DFT results

According to r2SCAN+rVV10, Bi₃Sb₃Sr₂ in P4mm has a net magnetic moment μ of 0.00 μ_B/atom.